formula & case & functional & remark & base-10 logarithm of the forward reaction rate constant in s⁻¹ at 200 °C & base-10 logarithm of the forward reaction rate constant in s⁻¹ at 300 °C & base-10 logarithm of the forward reaction rate constant in s⁻¹ at 400 °C & log10 γ (reaction probability per gas-phase collision with the surface, no blocking by the layer, 300 °C) \\
\hline
reaction Rh(Me-amd)(CO)2* → Rh(CO)2* + Me-amd* on Rh(111) precovered with 1.9 Me-amd per nm² & 1.57 nm² cell, Me-amd: N,N'-dimethylacetamidinate & harmonic transition-state theory on optB88-vdW//rev-vdW-DF2 & the same calculation in rev-vdW-DF2 missed its lab check on clean surfaces' barriers; the saddle has no imaginary mode on a rigid slab; the saddle is mainly another motion than the bond's breaking; may be too fast, as any rise to the separated fragments isn't counted & 12.1 & 12.2 & 12.3 & 0.0 \\
CH$_{3}$OH* dissociation to CH$_{3}$* + OH* on Mo(110) with 2.3 acac/nm² preadsorbed & 1.75 nm² cell, acac: acetylacetonate & harmonic transition-state theory on optB88-vdW//rev-vdW-DF2 & the same calculation in rev-vdW-DF2 missed its lab check on clean surfaces' barriers; the layer has a lower arrangement that the search missed; the barrier may be too low, as DFT didn't follow the whole path & 3.2 & 5.2 & 6.6 & -5.1 \\